We ran r²SCAN on an O atom (of a hydroxyl; neighbours Zn at 1.96 Å (which has 4 O), Zn at 2.01 Å (5 O); H at 0.968 Å; 0.97 Å from the defect) at an O vacancy holding two H (charge +2; as one H on metal and a hydroxyl; the missing O was bonded to 1 In, 1 Ga and 1 Zn; nearest metals In at 2.0 Å, Ga at 2.0 Å, Zn at 2.5 Å, Zn at 2.9 Å and Ga at 2.9 Å) in amorphous InGaZnO4 (cooled at 3 K/ps) (remark: not checked against measurements; a learned potential made the glass; without the cell's charged background, about 0.2 eV higher per unit of positive charge; with the core hole its sign may differ) and found that its initial-state contribution to the O 1s binding energy shift from the average over O atoms in the defect-free film is 0.45 eV and its initial-state O 1s core-level binding energy shift relative to the same atom in the defect-free structure is 0.65 eV.